Computed values

* slab model of the orthorhombic Pbcn HfO₂ (101) surface (free-standing, 5 cation layers), hkl relative to a 4.9 Å × 5.7 Å × 5.2 Å cell, unpassivated: r2SCAN+rVV10 (remark: this method missed its lab check) (d_1,2 − d_bulk)/d_bulk for cation planes numbered from the surface (mean over both sides of the slab) -18.3 %, (d_2,3 − d_bulk)/d_bulk for cation planes numbered from the surface (mean over both sides of the slab) 8.0 %
* slab model of the orthorhombic Pca21 ZrO₂ (111) surface (free-standing, 5 cation layers), polar c axis, 1×2 supercell, 1 OH⁻ adsorbed on the positive surface and as many H⁺ on the negative surface per 92 Å² cell: r2SCAN+rVV10 (remark: not checked against measurements) Δd_1,2/d_bulk (cation layers counted from the positive-polarization face) 0.4 %, Δd_2,3/d_bulk (cation layers counted from the positive-polarization face) 0.1 %, Δd_3,4/d_bulk (cation layers counted from the positive-polarization face) 0.2 %, Δd_4,5/d_bulk (cation layers counted from the positive-polarization face) -0.3 %
* substrate-free Hf₀.₅Zr₀.₅O₂ film 8 cation layers thick, cut parallel to the (112) plane of the tetragonal P42/nmc crystal, 1 NH-for-O substitution(s) per 37 Å² surface cell on each side, layer-by-layer Hf/Zr ordering, indices of the 3.6 × 3.6 × 5.2 Å bulk cell: r2SCAN+rVV10 (remark: not checked against measurements; it may have no barrier to the lower form; sensitive to the arrangement of H; only metastable) bulk-referenced out-of-plane strain between cation planes 1 and 2 (labeled from the higher-vacuum-level side) -14.8 %, bulk-referenced out-of-plane strain between cation planes 2 and 3 (labeled from the higher-vacuum-level side) 7.9 %, bulk-referenced out-of-plane strain between cation planes 3 and 4 (labeled from the higher-vacuum-level side) -1.2 %, bulk-referenced out-of-plane strain between cation planes 4 and 5 (labeled from the higher-vacuum-level side) -0.1 %, bulk-referenced out-of-plane strain between cation planes 5 and 6 (labeled from the higher-vacuum-level side) 0.9 %, bulk-referenced out-of-plane strain between cation planes 6 and 7 (labeled from the higher-vacuum-level side) 4.2 %